Calculated properties

Crystal & Space group & Theory & Result \\
\hline
AuCs$_6$I$_2$Br$_3$ & C2/m & r²SCAN+rVV10 & energy separation between the two highest valence bands 0.57 eV \\
Cu5Au2Zn & I4/mmm & r2SCAN meta-GGA & average interband contribution to Im(ε) in the 800–2500 nm range 21 \\
AuRhTe4 & C2/m & r²SCAN+rVV10 & atomic volume 25 A^3/atom \\
Rb4AtBr3 & Cmmm & r²SCAN+rVV10 & hole effective mass along the c axis 0.77 m_0; hole eff. mass (a direction) 40 m_0 \\